Simulation summary

Calculations on Mg₂Rh in I4/mmm with r²SCAN yield an avg. on-site spring constant k of Mg of 93 N/m and an avg. on-site spring constant k of Rh of 127 N/m.